Computed values

Task: estimate the AMSET without the carriers' screening of phonons (r2SCAN's bands fitted to HSE06's, with spin-orbit coupling) result for CuInSnS$_{4}$ thiospinel [No. 74].
Answer: Fröhlich scattering fraction for holes in the impurity-free crystal at 600 K 94 %, best-to-worst-axis S²σ ratio at 600 K from AMSET, at the hole concentration that maximises the best-axis S²σ 1.2, (S²σ)_max for hole doping along the highest-PF axis (AMSET, T = 600 K) 27.0 μW/(cm K²), p-type conductivity at p = 10¹⁹ cm⁻³ and 600 K (AMSET) 9 S/cm and μ$_{h}$ (p = 10¹⁹ cm⁻³, 600 K, AMSET) 5 cm2/V·s

Task: estimate the r2SCAN meta-GGA result for the (10$\bar{1}$3) facet of ScTiO [No. 164].
Answer: surface energy 1.5 J m⁻²